amorphous As2Se3 network, reaction Se-Se + HCl → Se-Cl + H-Se of one molecule with one Se-Se bond, representative site, Se–Se bond 2.33 Å, attacked Se bound to 1 Se and 1 As, leaving Se bound to 1 Se and 1 As at 108° to the bond | transition-state theory on r2SCAN+rVV10 (remark: not checked against measurements; a learned potential made the glass; the highest of 2 saddles; a higher saddle may lie on the way; no tunnelling or back reaction) | log10 of the prefactor in s⁻¹ (including the zero-point term, 25 °C): 12.6 | log10 of the rate constant in s⁻¹ (once the molecule is beside the bond, 400 °C): 2.7 | log10 of the rate per bond in s⁻¹ (in equilibrium with the gas at 1 bar, 400 °C): -2.3 | log10 of the prefactor in s⁻¹ (including the zero-point term, 400 °C): 12.6 | log10 of the rate constant in s⁻¹ (once the molecule is beside the bond, 900 °C): 6.9 | log10 of the rate per bond in s⁻¹ (in equilibrium with the gas at 1 bar, 900 °C): 1.2
hydrogenated amorphous silicon carbide (SiC:H) with 42% H (modelled as Si40C44H60), reaction Si-Si + CH3OH → Si-OCH3 + H-Si of one molecule with one Si-Si bond, at one 2.47 Å bond picked as typical, with the attacked Si bonded to 3 C and 1 Si, and the leaving Si to 3 C and 1 Si at angles of 101°, 110° and 119° to the bond | transition-state theory on r2SCAN+rVV10 (remark: not checked against measurements; the glass is a bond-switching model; no tunnelling or back reaction) | log10 of the prefactor in s⁻¹ (including the zero-point term, 25 °C): 14.3 | log10 of the rate constant in s⁻¹ (once the molecule is beside the bond, 400 °C): 7.4 | log10 of the rate per bond in s⁻¹ (in equilibrium with the gas at 1 bar, 400 °C): -18.0 | log10 of the prefactor in s⁻¹ (including the zero-point term, 400 °C): 13.4 | log10 of the rate constant in s⁻¹ (once the molecule is beside the bond, 900 °C): 9.7 | log10 of the rate per bond in s⁻¹ (in equilibrium with the gas at 1 bar, 900 °C): -8.9